Calculated properties

* amorphous Ge-doped SiO2 (8 cation % Ge): r²SCAN+rVV10 (remark: a learned potential made the glass) ρ 2.351 g/cc, E-modulus 72.2 GPa, mean cation coordination number 4.01, bond length (mean) 1.631 Å, energy of formation from the elements -2.86 eV atom⁻¹
* amorphous Si oxynitride with 37% N: r²SCAN+rVV10 (remark: a learned potential made the glass) ρ 2.624 g/cc, E-modulus 131 GPa, mean cation coordination number 3.99, bond length (mean) 1.677 Å, energy of formation from the elements -2.12 eV atom⁻¹